Calculated properties

4H-SiC [P63mc], Al on Si's site next to Be on Si's site, 4H polytype, charge 0, spin 1/2, on the hexagonal site of Si and the quasi-cubic site of Si, about Cs symmetry, nucleus: Si with 4 C at 1.87 to 1.91 Å, 1.87 Å from the atom with the most spin, mean of 2 alike by HSE06 (remark: the ground state is unsure; may be spin-contaminated; the isotropic part lacks core polarization) => eigenvalue of A(²⁹Si) closest to zero 20.0 MHz, middle principal silicon-29 HFC value by magnitude 22.8 MHz, ²⁹Si principal hyperfine coupling constant of largest magnitude 24.3 MHz
T-phase (P42/nmc) Hf0.5Zr0.5O2 (101) film with 6 layers of metal ions and vacuum on both sides, indexed on a 3.6 × 3.6 × 5.2 Å cell, Hf and Zr in alternate planes, with 2 H2O taken up on each face, doped with 1 Si for Hf per 45 Å² cell, dopants in the outermost cation layer at the face with the higher vacuum level before doping by LDA on r²SCAN+rVV10 geometries (remark: not checked against measurements; sensitive to the arrangement of H) => doping-induced shift in the vacuum-level offset (high-E_vac side minus low-E_vac side, as assigned before doping) -0.21 eV
sinoite (disilicon dinitride oxide), Ni replacing Si, total spin moment of 4 μB in the 0 charge state and 3 μB in the -1 charge state by DD-r²SCAN (remark: the spin is unsure; from an extrapolated curve; such barriers missed their lab check, and real ones can be far lower) => classical hole-capture energy barrier from the crossing of the configuration-coordinate curves, initial charge -1 0.35 eV
β-Si3N4(0001) with mixed NH2 (6.0 per nm²) and NH (6.0 per nm²) termination, reaction N-H* + Sb(NMe2)3 → N-Sb(NMe2)2* + HNMe2 (first ligand exchange), periodic surface cell, 1.50 nm² by r²SCAN+rVV10 (remark: this method missed its lab check on barriers) => activation barrier relative to the adsorbed state 0.85 eV, TS energy vs. separated reactants 0.20 eV, energy barrier of the reverse surface reaction, from adsorbed products 0.35 eV
the reaction Mo((CH3)3CN)2(N(CH3)2)2* → Mo((CH3)3CN)(N(CH3)2)2* + (CH3)3CN* on Mo(321) precovered with 5.4 Si per nm², 1.67 nm² cell by RPBE//rev-vdW-DF2 (remark: the reactant is unbound in this method, so this means little) => E_a from the adsorbed reactant 0.48 eV
non-crystalline In–Ga–Zn oxide with [In]:[Ga]:[Zn] = 1:4:1, O atom (bonded to 3 Ga at 1.82 to 1.97 Å), quenched, defect-free, sample ID 6 by LAK on r²SCAN geometries (remark: such values missed their lab check; a learned potential made the glass) => ¹⁷O quadrupole coupling constant (C_Q) 5.05 MHz
non-crystalline In–Ga–Zn oxide with [In]:[Ga]:[Zn] = 3:1:2, Ga atom (bonded to 4 O; 3.53 Å from the defect) at an O vacancy holding one H (charge -1; as H on metal; the missing O was bonded to 1 In and 2 Zn; nearest metals Zn at 1.8 Å, Zn at 2.0 Å, In at 2.1 Å, In at 3.3 Å and Ga at 3.4 Å) by LAK on r²SCAN geometries (remark: such values missed their lab check; a learned potential made the glass; it may ionize in a larger cell; metals trap two of the electrons, and in HSE06 such forms are almost never as stable as charge +1) => C_Q (e²qQ/h) of ⁷¹Ga 13.0 MHz
diffusion of the interstitial H along the coincidence interface of Si-terminated NiSi2(111) with Ti-terminated TiN(111), matched at 7:12 surface cells, rotated by 10.9°, TiN strained by -2.8% and -2.8% by PBEsol (remark: the same calculation in r2SCAN missed its lab check; an idealized interface) => point-defect segregation energy from bulk NiSi2 (negative if exothermic) -1.75 eV
cubic indium oxide, complex formed by Mo replacing In and Ga replacing In, lowest-energy configuration for each charge state by HSE06 (remark: not checked against measurements) => Ω_rel for q = +1 with E_F at the valence-band maximum -12.1 Å^3, relaxation volume for q = +1, E_F at the CBM -6.2 Å^3
model 2 of the amorphous SiO2/amorphous InGaZnO4 heterostructure, Ga vacancy with added H (charge 0; 1.3 Å into the amorphous InGaZnO4 from the interface; nearest its centre are O at 0.9 Å, H at 1.1 Å and In at 1.6 Å) in a stack by PBEsol on HSE06 geometries (remark: atoms' shifts narrowly missed their lab check; one small model of the interface; includes a wider rearrangement of the stack; atoms move off their sites) => defect-induced ΔE_B(Zn 2p) (initial state, one atom 2.9 Å from the defect center, higher of 2 distinct values there) 0.03 eV, initial-state In 3d binding energy shift due to the defect, for a single atom 3.1 Å from the defect centre 0.60 eV, initial-state O 1s binding energy shift due to the defect, for a single atom 3.2 Å from the defect centre 0.76 eV, initial-state Ga 2p binding energy shift due to the defect, for a single atom 3.3 Å from the defect centre 0.38 eV, initial-state O 1s binding energy shift due to the defect, for a single atom 3.3 Å from the defect centre 0.38 eV, initial-state O 1s binding energy shift due to the defect, for a single atom 3.4 Å from the defect centre 0.23 eV
bare RuO2(110), ordered monolayer of the phosphonic acid C4H11O3P (R-PO(OH)2 → RPO3H* + H*, R = butyl, H* on a surface anion) by rev-vdW-DF2 (remark: not checked against measurements; r2SCAN+rVV10's magnetism here may be an artefact; a small difference, which magnifies errors; at one density or more, not every molecule is bonded to the surface; at one density or more, a proton has passed between the heads, so the equation gives their average form; at one density or more, without spin, though the layer may be magnetic) => differential reaction energy per molecule from 3.40 to 5.10 molecules/nm² (negative = favorable) -1.4 eV
a Ga dangling bond (backed by three N) with added F near the interface of SiO2 on GaN(1-100), 0.7 Å into the GaN from interface 2 by r2SCAN (remark: one site in one model; the site was built around H, so may be tight; a lower structure may be missing; not checked against measurements) => energy of reaction for passivation, with the atomic chemical potential fixed by F2 molecules and E_F at the centre of the GaN band gap (negative if energy is released) -3.41 eV, defect passivation reaction energy from HF evolving 1/2 H2, exothermic negative, E_F at midgap of GaN -0.59 eV
zinc oxide, Cr replacing Zn, charge +1, spin 3/2, about Cs symmetry, nucleus: Cr with 4 O at 1.88 to 1.92 Å, part of the defect and with the most spin by DD-PBE0 on HSE06 geometries (remark: not checked against measurements) => ⁵³Cr quadrupolar coupling constant C_Q -26.6 MHz
a-Nb2O5, reaction Nb-O + H2 → Nb-H + H-O of one molecule with one Nb-O bond, precursor state, intact molecule beside a representative 1.86 Å bond in a 145° Nb–O–Nb bridge, target Nb bound to 6 O, departing O to 2 Nb by r²SCAN+rVV10 (remark: a learned potential made the glass) => Nb–O distance (attacked atom to leaving atom) 1.86 Å, Nb–H distance (attacked atom to the molecule's attacking atom) 3.08 Å, r(attacking H···transferred H) 0.74 Å, O(leaving)–H(transferred) distance 2.76 Å
thermal ALD of CuAl2 on Al/Cu-terminated θ-CuAl2(101) from [CuCl]3, then Al(C2H5)3, doses: 10 Pa for 2 s then 100 Pa for 10 s, with 5 s purges by a mean-field microkinetic model on rev-vdW-DF2 (worse than guessing on published processes) (remark: this model missed its lab check; growth may be false or begin too cold, as the functionals may put it too far downhill; growth from the precursor alone may be false; saturation is unsure, as dense layers rebuild the surface; self-limited growth, off the film's composition) => net Al atom uptake per ALD cycle at 100 °C 0.00 atoms/nm², net Cu atom uptake per ALD cycle at 100 °C 10 atoms/nm²
wurtzite AlN [P63mc], Zr on Al's site, charge 0, spin 1/2, about Cs symmetry, nucleus: Zr with 5 N at 2.06 to 2.74 Å, part of the defect and with the most spin by DD-PBE0 on HSE06 geometries (remark: hardly checked against measurements for such a metal; the orbital term is left out, and may be large; the isotropic part lacks core polarization) => axial hyperfine parameter b of ⁹¹Zr (defined by A∥ = a + 2b) 18.6 MHz
ZnSe [F-43m], in tension along [110], other stresses relaxed by PBEsol => true tensile stress at 15% strain 8.22 GPa, true tensile stress at 17.5% strain 8.83 GPa, true tensile stress at 20% strain 9.25 GPa, true tensile stress at 22.5% strain 9.52 GPa, true tensile stress at 25% strain 9.58 GPa, true tensile stress at 27.5% strain 9.53 GPa
first transition state in the aqueous oxidation of the Si-C bond of Si(OSiH3)(OH)2-CH3 (a cluster model of a low-k organosilicate) by HO2⁻, 3 further explicit waters, etchant at 1 mol/L, multistep oxidation; at this point: Si-O forms by B3LYP-D4/C-PCM => Si-C bond distance (bond to the leaving group) 1.854 Å, magnitude of the unstable-mode frequency 131 1/cm, incipient Si–O bond length 2.390 Å, angle between the forming bond and the leaving-group bond 80 degrees
IGZO [P2/m, No. 10], complex formed by interstitial F and Li replacing Zn, Ga and Zn ordered in rows, charge -1, spin 1/2, about C1 symmetry, nucleus: F with 1 Li at 1.80 Å, 1 Ga at 1.87 Å and 1 Zn at 2.13 Å, part of the defect, 2.19 Å from the atom with the most spin by DD-PBE0 on HSE06 geometries => ¹⁹F isotropic hfc constant 120 MHz, axial component b of the fluorine-19 hyperfine interaction (A∥ = a_iso + 2b) 131 MHz, integrated spin magnetization in the atom's Voronoi volume 0.061 electrons
borophosphosilicate glass with a 3:2:14 molar ratio of boron to phosphorus to silicon (model composition Si28B6P4O75), reaction P=O + H2 → P(H)-OH of one molecule with one P=O bond, at one 1.46 Å bond picked as typical, with the attacked P bonded to 4 O, and the double bond's O to 1 P by PBE0-D3(BJ) on r²SCAN+rVV10 geometries (remark: not checked against measurements; the glass is a bond-switching model) => energy of the molecular precursor state relative to the gas-phase molecule plus the empty glass -0.12 eV
hydrolytic cleavage of the hafnium–oxygen bond of the HfO2 model compound Hf(OH)3-OHf(OH)3 by H2O in an aqueous medium, etchant at 1 mol/L, no additional explicit waters, hydrolysis path by LC-ωPBE-D3(BJ)/SMD//B3LYP-D4 (remark: this method missed its lab check; includes the metal's uptake of water; the metal may hold too few waters; forms with a further bridge, which can be much lower, were left out) => relative Gibbs energy of the pre-reactive complex (25 °C, separated reactants as zero) -15.6 kJ/mol, relative Gibbs free energy of the Hf–O cleavage TS at 25 °C (separated reactants = 0) 35.2 kJ/mol, relative Gibbs energy of the post-reaction complex (25 °C, separated reactants as zero) 33.2 kJ/mol
surface step Al(CH3)3(ads) → Al(CH3)2(ads) + CH3(ads) on Al/Ir-terminated IrAl(110) with a preadsorbed F coverage of 9.8 nm⁻², cell cross-section 1.02 nm^2 by harmonic transition-state theory on RPBE//rev-vdW-DF2 (remark: the surface itself rearranges; the layer rearranges into a higher form than its reference, and a lower one may exist; an adsorbed state may be short-lived; it may split as it lands; the layer has a lower arrangement that the search missed; the search may have missed a lower arrangement of the layer; may include a further rebuilding of the surface; an earlier saddle may be higher) => base-10 logarithm of the forward reaction rate constant in s⁻¹ at 200 °C 11.6, base-10 logarithm of the forward reaction rate constant in s⁻¹ at 300 °C 11.8, base-10 logarithm of the forward reaction rate constant in s⁻¹ at 400 °C 11.9
HfSiO4 [I41/amd], Co on Hf's site, charge 0, spin 5/2, about Cs symmetry by r²SCAN on HSE06 geometries => total net spin on cobalt atoms 3.16 electrons, total net spin on hafnium atoms -0.01 electrons, total net spin on oxygen atoms 1.83 electrons, total net spin on silicon atoms 0.01 electrons
tetragonal strontium titanate, Cr replacing Ti, charge -1, spin 3/2, about C1 symmetry, nucleus: O with 1 Ti at 1.87 Å, 1 Cr at 1.98 Å and 3 Sr at 2.67 to 2.76 Å, 1.98 Å from the atom with the most spin, mean of 3 alike by HSE06 (remark: some of the distortion may be the host's own; its structure isn't quite that of the measured centre) => ¹⁷O isotropic hyperfine coupling constant 3.18 MHz, anisotropic ¹⁷O hyperfine coupling constant b (A∥ = a + 2b) 0.74 MHz, eQV_zz/h at the ¹⁷O nucleus -1.81 MHz, asymmetry parameter η 0.02, integrated spin magnetization in the atom's Voronoi volume 0.019 electrons, PAW-sphere s spin population of the atom -0.001 electrons
reaction AlH2(EtCp)* → AlH(EtCp)* + H* on Al/Ru-terminated RuAl(110) by optB88-vdW//rev-vdW-DF2 (remark: this method puts whole depositions too far uphill; an adsorbate's ring lies on the surface, and has nearly left its metal) => energy of reaction with all species adsorbed separately 0.08 eV
Si-H bond of Si(SiH3)F2-H, a cluster model of Si, cleaved in water by OH⁻ with N(CH3)4⁺, 3 extra explicit H2O, [preassociated etchant] = 1 M, associative mechanism by r²SCAN-D4/SMD//B3LYP-D4 (remark: this method missed its lab check; in ωB97M-V/SMD it lies below a neighboring minimum, so is no barrier from that side) => relative free energy of TS3 (2 H transfers, 25 °C, isolated reactants = 0) -19.6 kJ/mol
bare monoclinic HfO2(-111), reaction Ti(OiPr)4 → Ti(OiPr)3* + OiPr* (dissociative adsorption), 1.31 nm² cell by r²SCAN+rVV10 (remark: this method missed its lab check on barriers; no saddle was found; the barrier from the intact adsorbed state is unknown) => energy barrier measured from the start of the path 0.00 eV
amorphous Ga2O3, Ga atom (bonded to 4 O; 3.36 Å from the defect) at an O vacancy holding one H (charge +1; as H on metal; the missing O was bonded to 3 Ga; nearest metals Ga at 1.9 Å, Ga at 1.9 Å, Ga at 2.2 Å, Ga at 3.2 Å and Ga at 3.4 Å) by LAK on r²SCAN geometries (remark: such values missed their lab check; a learned potential made the glass) => C_Q (e²qQ/h) of ⁷¹Ga 21.0 MHz
rhombohedral YOF [R-3m], Rh on Y's site, in the growth that favours it most, with chemical potentials relative to the elements of 0 eV for Rh and -7.6 eV for Y by r²SCAN with HSE06 band edges (remark: not checked against measurements) => formation energy (charge -3, Fermi level at VBM) 15.09 eV, defect formation energy at mid-gap 2.28 eV
a-GaZnO (Ga:Zn = 5:1), O atom (bonded to 2 Ga and 1 Zn; 3.96 Å from the defect) at an O vacancy (charge 0; the missing O was bonded to 2 Ga and 1 Zn; nearest metals Ga at 1.6 Å, Ga at 1.6 Å, Zn at 2.3 Å, Ga at 2.9 Å and Ga at 3.2 Å) by r2SCAN (remark: such values missed their lab check; a learned potential made the glass) => ¹⁷O quadrupole coupling constant (C_Q) 4.72 MHz, electric field gradient asymmetry parameter 0.23
ScAl [Pm-3m], Ca on Sc's site by r2SCAN => Bader charge on Ca 1.16 e, magnetic moment on the Ca atom 0 Bohr magnetons, relaxation volume 9.2 Å^3, minimum Ca-Al distance 3.01 Å, minimum Ca-Sc distance 3.35 Å
wurtzite GaN [P63mc], interstitial Au, charge +2, spin 1/2, about Cs symmetry by PBEsol on HSE06 geometries => total net spin on gold atoms 0.12 electrons, total net spin on gallium atoms 0.01 electrons, total net spin on nitrogen atoms 0.87 electrons